PBEsol predicts that Sb substituting for Ge in GeSi6C (Amm2) (1 in 4) has a ΔE_sub of 0.78 eV.